DFT results

Formula & Symmetry & System & Method & Remark & Isotropic hyperfine constant a of iron-57 [MHz] & Anisotropic ⁵⁷Fe hyperfine coupling constant b (A∥ = a + 2b) [MHz] \\
\hline
wurtzite GaN & P63mc & Fe on Ga's site next to Li on Ga's site, charge +1, spin 3, about Cs symmetry, nucleus: Fe with 4 N at 1.84 to 1.95 Å, part of the defect and with the most spin & PBEsol on HSE06 geometries & transition-metal guests' couplings missed their lab check; may be spin-contaminated; not a gapped ground state in this method; the orbital term is left out, and may be large & -7.59 & -1.45 \\